crystal  symmetry  system  functional  result
As2SO2  P1, no. 1  P1 ordered phase, 67% dissimilar pairs  RPA@r2SCAN  energy relative to the ordered C2 structure -9.611 meV per atom
Ba2Au3Se2Te2  I4/mmm  -  WC  DOS within ~0.2 eV of EF 0.219 states/eV per atom